First-principles data

MgTiAu4 [P4/mmm] | HSE12 | near-Fermi-level density of states (DOS, window half-width ≈ 0.2 eV) 0.367 states/eV per atom
SnPd₆La₂(101̄0) slab [P3̄m1], 9.9 Å slab | r²SCAN+SOC (remark: doubtful) | near-Fermi-level density of states (DOS, window half-width ≈ 0.2 eV) 0.583 states/eV per atom
Ag₃MgCa₂(101̄0) slab [P3̄m1], 8.7 Å slab | HSE06 (remark: doubtful) | near-Fermi-level density of states (DOS, window half-width ≈ 0.2 eV) 0.491 states/eV per atom
Y3Si2 [P4/mbm] | GGA-PBEsol | heat of formation -0.78 eV atom⁻¹
Au₂CoLa₅(100) slab [Pbam], 13.5 Å slab | HSE06 | near-Fermi-level density of states (DOS, window half-width ≈ 0.2 eV) 0.760 states/eV per atom
Al2PAs [I-42d] | HSE06 | computed band gap 2.15 eV
Rh₂Ta(010) slab [Cmmm], 6.0 Å slab | r²SCAN | computed band gap 0.00 eV
BiAgBa(100) slab [P4/nmm], 12.4 Å slab | mTASK | E_vac − E_VBM 2.65 eV